Formula	Symmetry	Functional	Result
ScCu<sub>4</sub>B	R3m	r2SCAN	incompressibility 159 GPa
Na<sub>3</sub>Sc<sub>2</sub>(BO<sub>3</sub>)<sub>3</sub>	R-3c	r2SCAN	calculated smallest valence-to-conduction band separation at the same k-point 4.25 eV
FeV(BO<sub>3</sub>)<sub>2</sub>	R-3	r2SCAN+U	calculated band-gap energy 1.2 eV
TlBa2TaO6	Fm-3m	r2SCAN	V/N 15 A^3/atom